Computed values

formula; space group; system; method; remark; result
K2NaInAs2; C2/c; neutral K-on-In antisite defect, 24-atom supercell; LAK; -; largest spin moment on one atom 0.216 μB
LaNb2O6; C2/m; (110) surface, 3.7 Å film; r²SCAN; -; surface energy 0.8 J/m²
ZrSn4S2Se8; P3m1; neutral Se vacancy (site 5 of 8), 45-atom cell; LDA; -; "theoretical widest gap near the Fermi level 0.238 eV; theoretical gap between filled and empty levels 0.238 eV"
Cu2HgSiS3Se; Cm; -; HSE06; -; volume 20 Å³ per atom
YSc2PtGa3Ge2; Amm2; neutral Ge monovacancy, 36-site supercell, all Δμ = 0 relative to the elemental phases; GGA-PBEsol; -; formation energy 1.4 eV
Zr3SSe4Te; P3m1; -; HSE06+D3(BJ); doubtful: the average over energy may be far from the value at the Fermi level itself, and can even change the other way; density of states within about 0.4 eV of the Fermi level 0.112 states/eV per atom
Li2AcBS4; I-42m; -; GGA-PBEsol; -; mean electron effective mass 0.45 electron masses
PdAgO2; P2/m; neutral Pd vacancy (6-fold site), 24-atom cell; r²SCAN; -; "mean outward shift of the defect site's first shell of neighbours 0.213 Å; largest shift of a host atom 0.241 Å"
Ca2Pd3AgSb4; P-4m2; neutral Ca monovacancy, 30-site supercell, all Δμ = 0 relative to the elemental phases; GGA-PBEsol; -; formation energy 3.3 eV
Ta3GeN; Cmcm; neutral Ta vacancy (17-fold site), 30-atom cell, from the pure elements; HSE06; doubtful: it includes the strain energy of another functional's geometry; formation energy 2.1 eV
Sc3Ru2Ir (110) surface; P4/mmm; 9.0 Å slab; GGA-PBEsol; -; work function 4.2 eV
Fe3Ga2 (10-11) surface; R-3m; 13.5 Å slab; GGA-PBEsol; -; net magnetic moment 1.3 μB per atom
TiHfNbC3 (110) surface; I4mm; 8.9 Å slab; r²SCAN; -; "mean distance to the nearest neighbour 2.157 Å; distance between the film's outermost nuclei 6.881 Å; shortest distance between two atoms 2.062 Å"
Pt7Cu; Fm-3m; -; HSE12s; -; density of states within about 0.4 eV of the Fermi level 0.840 states/eV per atom
CoPd2 (001) surface; I4/mmm; 22.2 Å slab; GGA-PBEsol; -; "density of states within about 0.2 eV of the Fermi level 1.011 states/eV per atom; spin polarisation near the Fermi level -66.65 %; largest spin moment on one atom 2.069 μB"
Mn3Ga4 (0001) surface; R-3m; 13.0 Å slab; HSE06; -; net magnetic moment 1.6 μB per atom
NbMn; Pm-3m; -; BLYP; -; density of states within about 0.4 eV of the Fermi level 0.536 states/eV per atom
L12-ordered Au3Cu; -; substitutional Cr impurity at the Au site, dopant: Cr, 4.17%; HSE06; -; "density of states within about 0.4 eV of the Fermi level 0.235 states/eV per atom; spin polarisation near the Fermi level -3.52 %; net spin moment of the cell 4.217 μB; largest spin moment on one atom 4.043 μB"
In5GaN4As2; P1; Sn substituting for As (next to 1 Ga and 3 In), 1 in 4; LDA; -; density of states within about 0.4 eV of the Fermi level 0.100 states/eV per atom
YMnGe; -; (001)-oriented slab, ~14 Å thick, indexed on the ordered crystal's axes, outermost Y replaced by La; r²SCAN; doubtful; work function 2.8 eV
SrCa2As2P; Amm2; -; BEEF-vdW; doubtful: it includes the strain energy of another functional's geometry; formation energy -1.1 eV per atom
ordered PtSe0.25S1.75; Pm; -; LDA; -; mean electron effective mass 0.28 electron masses
Ca5MnSe6; C2/m; neutral Se self-interstitial, 36-site supercell, all Δμ = 0 relative to the elemental phases; GGA-PBEsol; -; formation energy 1.5 eV
Y3TaPt12; P4/mmm; neutral Pt-on-Y antisite defect (site 2 of 2), 32-atom supercell; r²SCAN; -; density of states within about 0.4 eV of the Fermi level 0.604 states/eV per atom